Within HSE06 + spin-orbit coupling, valence-band holes in ordered Sr0.5Ca0.5S in R-3m is found to have a thermoelectric power (TEP) at 600 K with doping of 1e+18 per cubic centimetre of 641 μV/K, a thermoelectric power (TEP) at 600 K with doping of 1e+19 per cubic centimetre of 444 μV/K, a thermoelectric power (TEP) at 600 K with doping of 1e+20 per cubic centimetre of 256 μV/K and a thermoelectric power (TEP) at 600 K with doping of 1e+21 per cubic centimetre of 111 μV/K.
Valence-band holes in rhombohedral AgSbTe2 was studied in r2SCAN + spin-orbit coupling (remark: The undoped crystal's own electrons and holes change the coefficient by 10 μV/K or more up to 10²¹ per cm³ at 300 K, up to 10²¹ at 600 K and up to 10²¹ at 900 K, and the second set's often at heavier doping and lower temperature too. Those values hang on the overlap, and on giving electrons and holes the same relaxation time. r2SCAN can close a real gap. HSE06 gives these bands no gap), where its thermoelectric power (TEP) at 600 K with doping of 1e+18 per cubic centimetre equals 23 μV/K, its thermoelectric power (TEP) at 600 K with doping of 1e+19 per cubic centimetre equals 24 μV/K, its thermoelectric power (TEP) at 600 K with doping of 1e+20 per cubic centimetre equals 27 μV/K and its thermoelectric power (TEP) at 600 K with doping of 1e+21 per cubic centimetre equals 35 μV/K.
Within r2SCAN + spin-orbit coupling, valence-band holes in PbP7 in P21/c (remark: The undoped crystal's own electrons and holes change the coefficient by 10 μV/K or more up to 10¹⁸ per cm³ at 900 K, and the second set's often at heavier doping and lower temperature too. Those values hang on the gap, and on giving electrons and holes the same relaxation time. r2SCAN usually makes a gap too narrow. HSE06 gives these bands a gap of 1.21 eV) is found to have a thermoelectric power (TEP) at 600 K with doping of 1e+18 per cubic centimetre of 573 μV/K, a thermoelectric power (TEP) at 600 K with doping of 1e+19 per cubic centimetre of 376 μV/K, a thermoelectric power (TEP) at 600 K with doping of 1e+20 per cubic centimetre of 190 μV/K and a thermoelectric power (TEP) at 600 K with doping of 1e+21 per cubic centimetre of 38 μV/K.
Holes in YCuS2 in P212121 was studied in r2SCAN + spin-orbit coupling (remark: The undoped crystal's own electrons and holes change the coefficient by 10 μV/K or more up to 10¹⁸ per cm³ at 900 K, and the second set's often at heavier doping and lower temperature too. Those values hang on the gap, and on giving electrons and holes the same relaxation time. r2SCAN usually makes a gap too narrow. HSE06 gives these bands a gap of 2.10 eV), where its thermoelectric power (TEP) at 600 K with doping of 1e+18 per cubic centimetre equals 712 μV/K, its thermoelectric power (TEP) at 600 K with doping of 1e+19 per cubic centimetre equals 514 μV/K, its thermoelectric power (TEP) at 600 K with doping of 1e+20 per cubic centimetre equals 320 μV/K and its thermoelectric power (TEP) at 600 K with doping of 1e+21 per cubic centimetre equals 147 μV/K.